Ta3Ni (space group Pm-3n, #223); v2-sregTM; density of states N(E) averaged over approximately E_F ± 0.4 eV: 1.024 states/eV per atom